First-principles data

Y8SiBi3Te4 [R-3m, rhombohedral], neutral Te vacancy (site 2 of 2), 32-atom host supercell, chemical potentials taken from the elemental phases
functional: HSE06
remark: doubtful: it includes the strain energy of another functional's geometry
ΔEf: 4.11 eV

MgZnMo2N4 [P-3m1, trigonal], C dopant on a N site (next to 3 Mg and 3 Mo), substitution level 1/16
functional: GAM
calculated maximum bandgap in the neighbourhood of the Fermi energy: 0.437 eV
calculated HOMO-LUMO energy gap ΔEHL: 0.000 eV